formula & symmetry & case & method & remark & result \\
\hline
AlN & - & pair made of zirconium at the aluminum position and germanium at the aluminum position, charge +1, spin 1/2, about Cs symmetry, nucleus: Zr with 5 N at 2.04 to 2.71 Å, part of the defect and with the most spin & r²SCAN on HSE06 geometries & hardly checked against measurements for such a metal; this charge is never the stable one; the orbital term is left out, and may be large; the isotropic part lacks core polarization; in a test radical the isotropic part was over 25% off the all-electron value & anisotropic component (A∥ − A$_{iso}$)/2 of the ⁹¹Zr hyperfine tensor 17.9 MHz \\
ordered In$_{0.5}$Al$_{0.5}$P & P$\bar{4}$m2 & chlorine at the phosphorus position & DD-RSH-CAM & - & trap level E$_t$ − E$_v$ (+2/0) 1.33 eV; trap depth E$_c$ − E$_t$ (+2/0) 1.05 eV \\